DFT results

Compound	Symmetry	Method	Density of states at the Fermi level [per eV per atom]
MnPd5Zn4	P4/mmm	r2SCAN	0.23
Zn2InGa2 intermetallic	I4/mmm	r2SCAN	0.28